[rev-vdW-DF2] WMoIrRh (#47): energy of formation = -0.25 eV per atom
[PET-OMAD-S (machine-learned potential)] Ba2ZnP2 (Cmc21): energy of formation = -0.89 eV per atom
[DFT-LDA] BS (#186): energy of formation = 0.29 eV per atom
[PET-OMat-S (machine-learned potential)] NbMoSi2C4 (#156): energy of formation = 0.13 eV per atom
[DFT-LDA] C2H9N4O4Sb (#9) (remark: doubtful: it includes the strain energy of another functional's geometry): energy of formation = -0.87 eV per atom
[HSE] PbZnSe2 (#123) (remark: doubtful: it includes the strain energy of another functional's geometry): energy of formation = -0.09 eV per atom
[GGA-PBEsol] Cs2SnH5F (#107): energy of formation = -0.55 eV per atom
[r²SCAN] Be2CuGaTe4 (#121): energy of formation = -0.39 eV per atom
[GGA-PBEsol] Ag5Au3 (#10): energy of formation = -0.04 eV per atom
[DFT-LDA] VNb2S3Se3 (#156) (remark: doubtful: it includes the strain energy of another functional's geometry): energy of formation = -0.96 eV per atom
[PBEsol+D3] Ba2In3GaO8 (#143) (remark: doubtful: it includes the strain energy of another functional's geometry): energy of formation = -1.89 eV per atom
[r2SCAN+rVV10] Au12In3Sn (P4/mmm): energy of formation = -0.09 eV per atom
[SevenNet-0 (machine-learned potential)] CsLaSn2O6 (#123): energy of formation = -2.05 eV per atom
[r²SCAN] Mg2RhCuO6 (R3) (remark: doubtful): energy of formation = -1.57 eV per atom
[GGA-PBEsol] LaCrB4 (#65): energy of formation = -0.49 eV per atom
[mBEEF] BeAg2SiTe4 (#121): energy of formation = -0.18 eV per atom